When Ca4MgTe2S3 (Imm2) is calculated with HISS (remark: doubtful: the cell and its end members may not have kept one structure), the energy of mixing ΔE_mix (reference states: Ca4MgS5 and Ca4MgTe5, both in space group Immm) is 82.24 meV atom⁻¹.